| compound | symmetry | theory | remark | magnetization M [μB per atom] | lab value |
|---|---|---|---|---|---|
| CoTa2Si2 | C2/m | LDA | - | 0.00 | - |
| CoNiGa2 | P4/mmm | r²SCAN | - | 0.22 | - |
| Sn16Ca7BaO40 | Fmm2 | HSE06 | - | 0.00 | - |
| Sr4LiB3N6 | Im-3m | r²SCAN | - | 0.00 | - |
| MgKSb | P4/nmm | r²SCAN | - | 0.00 | - |
| GaAuSr | Imm2 | r2SCAN+rVV10 | - | 0.00 | - |
| Ir2NiHf | P4/mmm | r²SCAN | - | 0.00 | - |
| MoGd2O6 | C2/c | r2SCANh | the magnetic order is undecided | 0.00 | - |
| YInB2O6 | R-3 | r2SCAN+rVV10 | - | 0.00 | - |
| AlPr3N | Pm-3m | r²SCAN | 4f moments left out | 0.00 | - |
| Mg8HgCd3Zn4S16 | I-4m2 | r2SCANh | - | 0.00 | - |
| SbAsSe3 | Pnma | r2SCAN+rVV10 | - | 0.00 | - |
| PdRe3 | P6_3/mmc | r²SCAN | - | 0.00 | - |
| InZnPd | Cmcm | r²SCAN | - | 0.00 | - |
| SrMnSe2O6 | P2_1/c | r2SCAN+U | - | 0.00 | - |
| Sn5Sr3Li2 | P4/mbm | r²SCAN | - | 0.00 | - |
| Sb3AsTe3 | R3m | r2SCAN+rVV10 | - | 0.00 | - |
| Zn7Cu16PbSi8S32 | Cm | r2SCANh | - | 0.00 | - |
| Y4C2Cl5 | C2/m | r2SCAN+rVV10 | - | 0.00 | - |
| inverse spinel nickel ferrite | Imma | r2SCAN+U+rVV10 | - | 0.29 | NiFe2O4 (spinel, Fd-3m): saturation moment per atom = 0.329 μB (low temperature) |
| CoNd2BaO5 | Immm | r²SCAN | 4f moments left out | 0.00 | - |
| FeTa | R-3m | r²SCAN | - | 0.00 | - |
| CuCsO | Cmcm | r²SCAN | - | 0.00 | - |
| Sn2Mg6La | P4/mmm | r²SCAN | - | 0.00 | - |